DFT results

A surface O atom (bonded to 2 H and Zn; donating 2 H bonds to O; 0.7 Å above the adsorbate-free surface's top heavy atom) beside intact adsorbed Mo(CO)6 on hydroxylated wurtzite ZnO(0001), with 5.6 bridging OH per nm² (coverage 0.92 per nm²) was studied in r2SCAN ΔSCF on r2SCAN+rVV10 geometries (remark: its lab check passed, but had no case like this; the slab has an unscreened polarization field; a bond of the surface opens), where its final-state (screening) contribution to the O 1s binding energy shift from the substrate line equals 1.84 eV.